A nitrogen-for-oxygen substitution (next to 1 Ti and 2 W) in hafnium tungsten titanium oxide (HfWTi₂O₈) [P4̄m2, tetragonal] (with 12.5% nitrogen) was studied in r²SCAN, where its mean density of states in a window of roughly ±0.4 eV centred on EF equals 0.387 states/eV per atom.

the Ni-Cu-Zn compound NiCu₂Zn₃ [P4/mmm, tetragonal] was studied in LDA, where its mean density of states in a window of roughly ±0.4 eV centred on EF equals 0.321 states/eV per atom.

A neutral hydrogen interstitial defect in zirconium iridium nickel silicide (Zr₂IrNi₃Si₄) [P4̄m2, tetragonal] (40 atoms/cell) was studied in SOGGA, where its mean density of states in a window of roughly ±0.4 eV centred on EF equals 0.425 states/eV per atom.

Within HSE06, a hafnium-for-titanium substitution (site 1 of 7) in Ti-Nb compound Ti₁₃Nb₃ [Amm2, orthorhombic] (1-in-26 replacement) is found to have a mean density of states in a window of roughly ±0.4 eV centred on EF of 0.781 states/eV per atom.

Ir₈SiO₁₅ [P1, triclinic] (pair in the far arrangement) was studied in LDA, where its mean density of states in a window of roughly ±0.4 eV centred on EF equals 0.570 states/eV per atom.

A neutral vacant palladium site in Zr-Pd-Cu-In compound Zr₂PdCu₃In₂ [P4̄m2, tetragonal] (32 atoms/cell) was studied in HSE06, where its mean density of states in a window of roughly ±0.4 eV centred on EF equals 0.233 states/eV per atom.

tantalum vanadium germanide (TaVGe) [P6̄2m, hexagonal] was studied in BLYP, where its mean density of states in a window of roughly ±0.4 eV centred on EF equals 0.660 states/eV per atom, its spin polarization P close to the Fermi level equals -13.44 % and its maximum atom-resolved spin moment equals 1.187 μ_B.

The neutral magnesium self-interstitial in Mg-Al compound Mg₅Al₉ [R3̄m, rhombohedral] (56 atoms/cell) was studied in r²SCAN, where its mean density of states in a window of roughly ±0.4 eV centred on EF equals 0.372 states/eV per atom.

Hf2TiGe2 [P4/mbm] was studied in optB88-vdW, where its mean density of states in a window of roughly ±0.4 eV centred on EF equals 0.802 states/eV per atom.

Within LDA, a neutral vacant germanium site (site 1 of 2) in Sn₅Ge₂Si₃ [Imm2, orthorhombic] (30 atoms/cell) is found to have a mean density of states in a window of roughly ±0.4 eV centred on EF of 0.228 states/eV per atom.

the Sr-Ca-Mg compound Sr₁₄CaMg [P4/mmm, tetragonal] was studied in PBEsol, where its mean density of states in a window of roughly ±0.4 eV centred on EF equals 1.310 states/eV per atom.

Within r2SCAN+D3(BJ), As substituting for Cu in L12 PdCu3 [Pm-3m] (3.7% As) is found to have a mean density of states in a window of roughly ±0.4 eV centred on EF of 0.298 states/eV per atom.